crystal & system & theory & remark & ⁶⁹Ga isotropic hyperfine coupling [MHz] & anisotropic part (A∥ − a$_{iso}$)/2 of the ⁶⁹Ga hyperfine interaction [MHz] \\
\hline
GaN & iridium on the gallium site (Ir$_\text{Ga}$), charge 0, spin 1, about Cs symmetry, nucleus: Ga with 4 N at 1.93 to 1.95 Å, 3.15 Å from the atom with the most spin, mean of 2 alike & DD-PBE0 on HSE06 geometries & the isotropic part lacks core polarization & 9.67 & -1.16 \\